Simulation summary

Th₃GeSi₄(010) slab (Amm2, No. 38); RPBE (remark: on (010), next to Si and Th); RPBE activation energy for N₂ dissociation from the gas phase: 0.18 eV; dissociation barrier of adsorbed N₂ (RPBE): 0.76 eV; RPBE transition-state energy for N₂ dissociation: 0.18 eV